{"formula": "Cr(CO)₆ adsorbate on a clean TiO₂(101) substrate (anatase phase)", "case": "molecular adsorbate, areal density 0.86 nm⁻²", "xc": "r2SCAN+rVV10", "deformation energy of the surface [eV]": 0.03, "molecular deformation energy on adsorption [eV]": 0.05, "interaction energy of the deformed adsorbate and surface [eV]": -0.94, "non-local van der Waals contribution to the adsorption energy [eV]": -0.45}
{"formula": "a-In–Ga–Zn–O with cation ratio In:Ga:Zn = 2:2:1", "case": "O atom (bonded to 3 In; 2.36 Å from the defect) at interstitial H (charge -1; as a hydroxyl; nearest metals In at 2.6 Å, In at 2.6 Å, In at 2.8 Å, Zn at 3.1 Å and In at 3.2 Å)", "xc": "LAK on r2SCAN geometries", "remark": "such values missed their lab check; a learned potential made the glass; metals trap two of the electrons, and in HSE06 such forms are almost never as stable as charge +1; includes a lasting rearrangement of the glass", "¹⁷O quadrupole coupling constant (C_Q) [MHz]": 4.29}
{"formula": "Te-doped m-ZrO₂ (P21/c), 3.12 cat% Te", "case": "fully relaxed, single Zr₃₁TeO₆₄ SQS", "xc": "r2SCAN+rVV10", "calculated density [g/cm^3]": 5.856, "effective polar phonon wavenumber [cm^-1]": 344}
{"formula": "AlH(N(CH₃)₂) adsorbate on the Al-terminated (110) surface of Al₃Ta", "xc": "optB88-vdW//rev-vdW-DF2", "remark": "the same calculation in rev-vdW-DF2 missed its lab check", "formation energy referenced to solid Al and gas-phase CH₄, NH₃ and H₂ [eV]": 0.36}
{"formula": "P21/c Hf₀.₅Zr₀.₅O₂ with 6.25% of the cations replaced by Ba and 12.5% by Ta", "case": "fully relaxed, single Hf₁₃Zr₁₃Ta₄Ba₂O₆₄ SQS", "xc": "r2SCAN+rVV10", "remark": "the monoclinic phase is strongly distorted", "calculated density [g/cm^3]": 7.995, "effective polar phonon wavenumber [cm^-1]": 316}
{"formula": "SiF₄ adsorbed on the Mo(111) surface", "xc": "rev-vdW-DF2", "zero-point energy change on adsorption (ΔZPE) [eV]": 0.01, "Bader charge on the adsorbate (net) [e]": -0.14, "ΔΦ_ads at an area of 1.2 nm² per adsorbate [eV]": -0.17, "largest harmonic frequency of the adsorbed species [cm^-1]": 971}
{"formula": "HfO₂:Al (monoclinic P21/c, 12.5 cat.% Al, compensating V_O at 3.12% of O sites, dopants sequentially filling adjacent cation planes ⊥ polar-phase c axis)", "case": "no external stress, supercell composition Hf₂₈Al₄O₆₂", "xc": "hybrid DFT (HSE06)", "remark": "not checked against measurements", "orientationally averaged ε∞": 4.08}
{"formula": "ion-pair production in the gas phase (e + SiOBr₂ → SiOBr⁺ + Br⁻ + e)", "xc": "PBE0-D3(BJ)//ωB97X-D3(BJ)", "remark": "not checked against measurements", "reaction threshold energy from thermochemistry at 0 K [eV]": 9.43}
{"formula": "amorphous Al₂O₃ surface with an OH density of 7.2 nm⁻²", "case": "reaction O-H* + MoOCl4 → O-MoOCl3* + HCl at a full inhibitor layer of bis(dimethylamino)dimethylsilane (bound by SiMe2(NMe2)2 + H* → SiC4H12N* + C2H7N; 1.8 per nm²), less one molecule per cell,, cell footprint 1.11 nm²", "xc": "rev-vdW-DF2//r2SCAN+rVV10", "remark": "not checked against measurements; one patch of a glass that a learned potential made; the slab has a lower form", "transition-state energy referenced to the reactants at infinite separation [eV]": -0.76, "ETS − EIS, with the adsorbed state as initial state (IS) [eV]": 0.00, "ΔETS, inhibited minus uninhibited surface, each at its best site [eV]": 0.23}
{"formula": "gaseous GaMe2(SiCl3)", "case": "name: dimethyl(trichlorosilyl)gallium", "xc": "ωB97X-D3(BJ)", "Hirshfeld charge of the gallium atom [e]": 0.44, "Hirshfeld charge on each CH3 ligand [e]": -0.13, "Hirshfeld charge on the trichlorosilyl ligand [e]": -0.18}
{"formula": "an isolated pair of neutral O and F atoms", "case": "lowest electronic state found, positive if the F end is positive", "xc": "scalar-relativistic r2SCAN", "dipole moment at R = 0.07 Å [D]": -0.14, "dipole moment at R = 0.1 Å [D]": -0.24, "dipole moment at R = 0.125 Å [D]": -0.31, "dipole moment at R = 0.15 Å [D]": -0.38, "dipole moment at R = 0.2 Å [D]": -0.49, "dipole moment at R = 0.25 Å [D]": -0.42}
{"formula": "bare (110) face of tungsten", "case": "reaction RuCpEt(CO)2 → Ru(C5H5)(CO)2* + Et* (RuCpEt(CO)2 = dicarbonyl(cyclopentadienyl)(ethyl)ruthenium), cell footprint 1.13 nm²", "xc": "optB88-vdW//r2SCAN+rVV10", "remark": "r2SCAN+rVV10 missed its lab check on barriers", "ETS − EIS, with the adsorbed state as initial state (IS) [eV]": 0.50, "transition-state energy referenced to the reactants at infinite separation [eV]": -3.14}
{"formula": "the reaction Al(CH3)ClF* → AlClF* + CH3* on Al-terminated Al3Ti(110)", "xc": "harmonic transition-state theory on optB88-vdW//rev-vdW-DF2", "remark": "the same calculation in rev-vdW-DF2 missed its lab check on barriers", "log10(kf/s⁻¹) at 200 °C": 8.0, "log10(kf/s⁻¹) at 300 °C": 8.7, "log10(kf/s⁻¹) at 400 °C": 9.3, "log10(k_rev/s⁻¹) at 300 °C, per site at unit coverages": 11.9, "base-10 logarithm of the reactive sticking coefficient at 300 °C": 0.0}
{"formula": "neutral Br atom interacting with a second neutral Br atom in vacuum", "case": "lowest of the calculated electronic states", "xc": "scalar-relativistic r2SCAN", "HOMO energy at 0.7 Å [eV]": -3.61, "HOMO energy at 0.8 Å [eV]": -3.73, "HOMO energy at 0.9 Å [eV]": -3.87, "HOMO energy at 1 Å [eV]": -4.02, "HOMO energy at 1.1 Å [eV]": -4.19, "HOMO energy at 1.2 Å [eV]": -4.38}
{"formula": "anatase TiO2 with 1 V for Ti and 1 N for O in 8 formula units", "case": "lowest arrangement found, stress-free, space group Cm", "xc": "r2SCAN+rVV10", "remark": "not checked against measurements", "ECN of V": 4.5, "largest deviation of V from its ideal lattice site [angstrom]": 0.28, "largest deviation of O from its ideal lattice site [angstrom]": 0.06, "largest deviation of N from its ideal lattice site [angstrom]": 0.14}
{"formula": "K adatom on free-standing tetravacancy graphene (missing one C and its 3 nearest neighbours)", "case": "relaxed adsorption geometry", "xc": "r2SCAN+rVV10", "remark": "this method missed its lab check", "distance of the atom from the monolayer mid-plane [angstrom]": 2.00}
{"formula": "gaseous Ta(NH2)2", "case": "name: diamidotantalum", "xc": "ωB97X-D3(BJ)", "Hirshfeld charge of the tantalum atom [e]": 0.24, "Hirshfeld charge per amido ligand [e]": -0.12, "spin population (Hirshfeld) of the tantalum atom": 0.99, "Hirshfeld spin population on each NH2 ligand": 0.01}
{"formula": "amorphous HfO₂ surface with an OH density of 6.7 nm⁻²", "case": "reaction SiMe3(NMe2) → SiMe3* + NMe2* (with further changes of bonds; SiMe3(NMe2) = (dimethylamino)trimethylsilane), surface cell area 1.19 nm², p = 10 Pa", "xc": "transition-state theory on ωB97M-V//r2SCAN+rVV10", "remark": "r2SCAN+rVV10 missed its lab check on sticking probabilities; one patch of a glass that a learned potential made; other bonds change too; the product can fall back, so it assumes a further step that takes 1 s; with estimated vibrations", "log10 of the site-normalised net rate (s⁻¹) at 150 °C, parallel reactions not considered": -6.8, "log10 of the site-normalised net rate (s⁻¹) at 250 °C, parallel reactions not considered": -6.1, "log10 of the site-normalised net rate (s⁻¹) at 350 °C, parallel reactions not considered": -5.8, "log10 of the site-normalised net rate (s⁻¹) at 450 °C, parallel reactions not considered": -6.9}
{"formula": "ion-pair production in the gas phase (e + TaFCl₄ → TaFCl₃⁺ + Cl⁻ + e)", "xc": "r2SCAN-D4//ωB97X-D3(BJ)", "remark": "not checked against measurements", "reaction threshold energy from thermochemistry at 0 K [eV]": 7.53}
{"formula": "adsorbate-free Cu (111) facet", "case": "surface Cu atom (bonded to 9 Cu, and to P of the adsorbate; 0.1 Å above the adsorbate-free surface's top heavy atom) beside reacted PCl3 (split into P (on Cu) and 3 × Cl (on Cu)), adsorbed at an areal density of 1.14/nm²", "xc": "RPBE ΔSCF on r2SCAN+rVV10 geometries", "remark": "its lab check passed, but had no case like this; other products may be lower", "Fermi-referenced Cu 2p3/2 XPS binding energy calibrated to a single measured peak [eV]": 932.71, "Cu 2p3/2 BE shift from the substrate signal [eV]": -0.10}
{"formula": "dinickel silicide", "sg": "Pnma, #62", "case": "V_Si defect", "xc": "PBEsol + transition-state theory with r2SCAN vibrations", "remark": "the same calculation in r2SCAN missed its lab check on diffusion in compounds", "log10(D_defect,b / cm² s⁻¹) at 300 °C": -18.8}
{"formula": "tetragonal (P42/nmc) ZrO2 with La on 3.12% of the cation sites, Gd on 3.12% of the cation sites and compensating vacancies on 1.56% of the O sites", "case": "stress-free, one quasi-random Zr30LaGdO63 cell", "xc": "r2SCAN+rVV10", "calculated density [g/cm^3]": 6.160, "effective polar phonon wavenumber [cm^-1]": 210}
{"formula": "monoclinic (P21/c) Hf0.5Zr0.5O2 with Cd on 9.38% of the cation sites and compensating vacancies on 4.69% of the O sites", "case": "stress-free, one quasi-random Zr15Hf14Cd3O61 cell", "xc": "r2SCAN+rVV10", "remark": "not checked against measurements", "smallest pseudocubic lattice constant [angstrom]": 5.151, "intermediate pseudo-cubic cell parameter [angstrom]": 5.169, "longest pseudocubic axis [angstrom]": 5.304}
{"formula": "amorphous In-Ga-Zn oxide (In:Ga:Zn = 1:2:1)", "case": "Ga atom (bonded to 4 O; 3.08 Å from the defect) at an O vacancy holding one H (charge -1; as H on metal; the missing O was bonded to 1 In and 2 Ga; nearest metals In at 1.6 Å, Ga at 1.7 Å, Ga at 2.0 Å, Zn at 3.4 Å and In at 3.8 Å)", "xc": "HSE06 on r2SCAN geometries", "remark": "such values missed their lab check; a learned potential made the glass; metals trap two of the electrons, and in HSE06 such forms are almost never as stable as charge +1", "⁷¹Ga quadrupole coupling constant (C_Q) [MHz]": -19.2}
{"formula": "reaction Mo((CH3)3CNH)N* → MoN* + (CH3)3CNH* on Mo/N-terminated β-Mo2N(001)", "xc": "RPBE//rev-vdW-DF2", "remark": "this method puts whole depositions too far uphill", "reaction energy with each species adsorbed separately [eV]": 0.95}
{"formula": "an isolated pair of neutral P and Ga atoms", "case": "lowest electronic state found, the interaction energy over the bare nuclei's repulsion", "xc": "scalar-relativistic r2SCAN", "remark": "not checked against measurements", "screening function at r = 0.2 Å": 0.264, "screening function at r = 0.25 Å": 0.206, "screening function at r = 0.3 Å": 0.161, "screening function at r = 0.35 Å": 0.126, "screening function at r = 0.4 Å": 0.101, "screening function at r = 0.45 Å": 0.0822}
{"formula": "amorphous SiO₂ surface with an OH density of 4.1 nm⁻²", "case": "reaction O-H* + Si2Cl6 → O-Si(SiCl3)Cl2* + HCl (first ligand exchange; SiCl3 = trichlorosilyl), cell cross-section 1.45 nm² parallel to the surface", "xc": "RPBE//r2SCAN+rVV10", "remark": "r2SCAN+rVV10 missed its lab check on barriers; one patch of a glass that a learned potential made", "surface reaction barrier from the adsorbed reactant, E_act [eV]": 0.97, "apparent barrier referenced to separated reactants [eV]": 1.44, "reverse activation energy from the adsorbed products [eV]": 1.19, "effective energy barrier including the desorption step (largest climb from any state to any later state) [eV]": 1.53}
{"formula": "the aqueous cleavage of the Si-O bond of Si(OH)3-OSi(OH)3 (a cluster model of SiO2) by NH3", "case": "3 further explicit waters, etchant at 1 mol/L, associative path", "xc": "PBE0-D3(BJ)/SMD//B3LYP-D4", "remark": "this method missed its lab check", "largest free energy barrier at 25 °C measured from the reactants or any preceding minimum [kJ/mol]": 92.2, "log10 of the reaction rate per bond in 1/s from the Eyring equation at 25 °C with 1 M etchant": -3.4}
{"formula": "near-interface Ge dangling-bond defect backed by one Ge and two Si at SiO₂ on relaxed Si₀.₅Ge₀.₅(001)", "case": "0.5 Å into the Si0.5Ge0.5 from interface 2, total charge 0, reaction: Ge• + H2 → Ge-H + H", "xc": "r2SCAN + harmonic transition-state theory", "remark": "one path at one site in one model; the released atom ends up bonded, not free; the reactants have a lower arrangement; only H's modes are counted, with one too many at the saddle; no tunnelling; the same calculation in HSE06 missed its lab check", "forward H/D kinetic isotope effect at 125 °C": 2.3, "forward H/D kinetic isotope effect at 400 °C": 1.7}
{"formula": "a-Si₃N₄ with 4.3 NH₂/nm² and 4.3 NH/nm²", "case": "reaction [C3H4F3S]* + MoO2Cl2 → Cl* + [C3H4F3S]MoO2Cl at a full inhibitor layer of CF3C2H4SH (bound by CF3C2H4SH + NH2* → C3H4SF3* + NH3; 3.4 per nm²), less one molecule per cell,, surface cell area 1.16 nm², p = 10 Pa", "xc": "transition-state theory on rev-vdW-DF2//r2SCAN+rVV10", "remark": "not checked against measurements; a higher saddle may lie on the way; a lower path may exist; an unconfirmed saddle; its edge-sharing tetrahedra may be unusually reactive; one patch of a glass that a learned potential made; the by-product is still bonded; the reference layer relaxed to a lower form; the slab has a lower form; with estimated vibrations", "log10 of the site-normalised net rate (s⁻¹) at 250 °C, parallel reactions not considered": -9.5, "log10 of the site-normalised net rate (s⁻¹) at 400 °C, parallel reactions not considered": -7.6, "log10 of the site-normalised net rate (s⁻¹) at 550 °C, parallel reactions not considered": -6.4}
{"formula": "a-In–Ga–Zn–O with cation ratio In:Ga:Zn = 1:1:4", "case": "Ga atom (bonded to 5 O; 3.99 Å from the defect) at an O vacancy holding two H (charge 0; as two H on metals; the missing O was bonded to 1 Ga and 2 Zn; nearest metals Zn at 1.8 Å, Zn at 1.9 Å, Ga at 2.4 Å, Zn at 3.3 Å and Ga at 3.3 Å)", "xc": "DFT (r2SCAN)", "remark": "such values missed their lab check; a learned potential made the glass", "⁷¹Ga quadrupole coupling constant (C_Q) [MHz]": -11.7, "asymmetry ηQ of the quadrupole coupling tensor": 0.09}
{"formula": "near-interface oxygen vacancy in a-HfO₂/a-In₃GaZn₂O₈", "case": "2.9 Å into the amorphous In3GaZn2O8 from interface 1, total charge 0, reaction: the O vacancy + H2 → 2 H on its cations", "xc": "HISS", "remark": "one path at one site in one model; the reactants have a lower arrangement; not checked against measurements", "EIS relative to neutral site + H₂(g) [eV]": 0.96}